DFT results

With PBE, we obtain for the (010) surface of Ga2AlPAs2 (space group Imm2) (18.0 Å film) a calculated smallest direct gap of 1.333 eV.